DFT results

- V_O in a-Ga-Zn-O (Ga:Zn = 5:1), 174-atom model no. 3: HSE06 + transition-state theory with r2SCAN prefactors (remark: a learned potential made the glass; not checked against measurements; corrected for the glass's own relaxation) log10 of the defect's diffusivity in cm²/s (at 100 °C, Fermi level at the conduction band minimum, with trapping at charge 0) -28.8, log10 of the defect's diffusivity in cm²/s (at 200 °C, Fermi level at the conduction band minimum, with trapping at charge 0) -22.6, log10 of the defect's diffusivity in cm²/s (at 300 °C, Fermi level at the conduction band minimum, with trapping at charge 0) -18.6, log10 of the defect's diffusivity in cm²/s (at 400 °C, Fermi level at the conduction band minimum, with trapping at charge 0) -15.8
- gas-phase dissociation AlH2(NEtMe)⁻ → AlH(NEtMe)⁻ + H: ωB97M-V//ωB97X-D3(BJ) (remark: not checked against measurements; the ion is at best metastable) dissociation energy at 0 K 2.43 eV